DFT results

We ran r2SCAN+rVV10 on the reaction Al-O + H2 → Al-H + H-O of one molecule with one Al-O bond in a-LaAlO3 (reacted structure, one 1.76 Å bond chosen as representative, attacked Al (4 O), leaving O (2 Al, 1 La, at 113° and 125° to the bond)) (remark: a learned potential made the glass; other bonds change too; the attacked bond doesn't fully break) and found that its d(Al–O) between the attacked and leaving atoms is 1.87 Å, its interatomic distance from the attacked Al center to the attacking H of the reacting molecule is 1.88 Å, its H···H distance (attacking atom of the molecule to transferred atom) is 2.22 Å and its O(leaving)–H(transferred) distance is 1.02 Å.
We ran r2SCAN+rVV10 on the reaction Al-O + NH3 → Al-NH2 + H-O of one molecule with one Al-O bond in a-Al3O3N (at one 1.98 Å bond picked as typical, with the attacked Al bonded to 3 O and 2 N, and the leaving O to 3 Al at angles of 88° and 123° to the bond, with the molecule beside it, before it reacts) (remark: a learned potential made the glass; other bonds change too) and found that its d(Al–O) between the attacked and leaving atoms is 3.70 Å, its Al···N separation of the attacked centre and the guest molecule's N is 1.91 Å, its distance of the transferred hydrogen atom from the molecule's nitrogen atom is 1.07 Å and its O(leaving)–H(transferred) distance is 1.44 Å.